Calculated properties

Formula & Symmetry & Functional & Result \\
\hline
Au1 Bi2 La1 & I4/mmm, #139 & r2SCAN+rVV10 & ρλ along the worst axis 51.7 ×10⁻¹⁶ Ω m² \\
SrPd9Al2 & I41/amd & r2SCAN meta-GGA & ρλ along the worst axis 18.5 ×10⁻¹⁶ Ω m² \\
B4 Ir5 & P6$_{3}$/mmc, #194 & r2SCAN meta-GGA & ρλ along the worst axis 13.8 ×10⁻¹⁶ Ω m² \\
Hf1 Mn1 Ru1 Ta1 & P4mm, #99 & r2SCAN meta-GGA & ρλ along the worst axis 30.8 ×10⁻¹⁶ Ω m² \\
La2 Pd1 Sn3 & Pmm2, #25 & r2SCAN meta-GGA & ρλ along the worst axis 52.8 ×10⁻¹⁶ Ω m² \\
Zr4Co3Rh & Pm & r2SCAN meta-GGA & ρλ along the worst axis 30.2 ×10⁻¹⁶ Ω m²; current spin polarisation P -9 % \\
ordered Ti$_{2}$Se$_{2.5}$S$_{0.5}$ & C2/m, #12 & r2SCAN meta-GGA & ρλ along the worst axis 95.1 ×10⁻¹⁶ Ω m² \\
Sc1 Y3 & P6$_{3}$/mmc, #194 & r2SCAN meta-GGA & ρλ along the worst axis 32.6 ×10⁻¹⁶ Ω m²; current spin polarisation P 1 % \\